Task: estimate the HSE06+D3 result for a 2D sheet of HfS2Se2Ti (space group Pm) (1L nanosheet).
Answer: cleavage energy E_cl 0.23 J m-2

Q: What does DFT (LDA) give for a neutral As vacancy (site 3 of 4) in In7PAs4Sb2 (space group R3m) (42-atom cell, from the pure elements) (remark: doubtful: it includes the strain energy of another functional's geometry)?
A: The defect formation enthalpy ΔH_f is 2.31 eV.

Q: What does DFT-PBEsol give for V(P)[0] (next to 1 Al and 3 In) in Al2In2N3P (space group Pm) (32-atom cell, chemical potentials of the pure elements)?
A: The defect formation enthalpy ΔH_f is 0.05 eV.

Q: What does r2SCAN+D3(BJ)-ATM give for Cu(i)[0] in CdSeTe5Zn5 (space group P3m1) (cell size N_atoms = 36) (remark: doubtful: the moment doesn't fit the electron count, so bands are partly filled on this k-mesh)?
A: The total spin moment per cell is 0.713 μ_B and the highest spin magnetic moment among all atomic sites is 0.077 μ_B.

Task: estimate the DFT-PBEsol result for the (100) surface plane of Ag2CuSnTe4 (space group I-42m) (slab thickness = 12.2 Å).
Answer: work function 4.70 eV

Q: What does MS0 give for AsMo3P2 (space group R32)?
A: The cell volume per atom is 14.8 A^3/atom.

Task: estimate the DFT-r2SCAN result for Zr(Mg) in AlB2-type magnesium diboride (Zr doping level: 12.5%).
Answer: unit-cell parameter a 3.082 angstrom, c 3.524 angstrom, average bond length at the dopant site (12 nearest neighbors) 2.516 angstrom and volume change per atom 1.253 %

Task: estimate the mBEEF result for Ir3Ru2Zn (space group P4/mmm).
Answer: density of states N(E) averaged over approximately E_F ± 0.4 eV 0.731 states/eV per atom

Q: What does HISS give for a slab model of the (100) surface of CoPt2Rh6 (about 11 Å thick, orientation given in the ordered crystal's axes, with copper in place of the outermost rhodium)?
A: The density of states N(E) averaged over approximately E_F ± 0.2 eV is 0.365 states/eV per atom, the spin polarization near E_F is 9.47 % and the highest spin magnetic moment among all atomic sites is 2.496 μ_B.

Q: What does DFT-r2SCAN give for a neutral H interstitial in Al2NP (space group Pmn21) (32-atom cell) (remark: doubtful: the moment doesn't fit the electron count, so bands are partly filled on this k-mesh)?
A: The total spin moment per cell is 0.556 μ_B and the highest spin magnetic moment among all atomic sites is 0.076 μ_B.

Q: What does DFT-HSE06 give for W(Nb) in NbRh (space group P4/mmm) (W doping level: 25%)?
A: The density of states N(E) averaged over approximately E_F ± 0.4 eV is 0.645 states/eV per atom.

Q: What does HSE06+D3 give for a 2D sheet of Mo3S3SeTe2 (space group Cm) (1L nanosheet)?
A: The calculated direct band gap is 2.001 eV and the directionally averaged hole effective mass (harmonic mean) is 0.740 mₑ.

Q: What does DFT-PBEsol give for V(Ti)[0] (site 1 of 2) in O8SiTi3 (space group P2/m) (48-atom cell, chemical potentials of the pure elements) (remark: doubtful)?
A: The defect formation enthalpy ΔH_f is 14.20 eV.

Q: What does DFT-PBEsol give for SnTi2 (space group I4/mmm)?
A: The E_form is -0.39 eV per atom.

Q: What does PBEsol+DMFT give for AgCoY2 (space group P4/mmm)?
A: The calculated E_g is 0.00 eV.

Q: What does BEEF-vdW give for Cu2LaLuO6 (space group R32)?
A: The calculated E_g is 0.00 eV.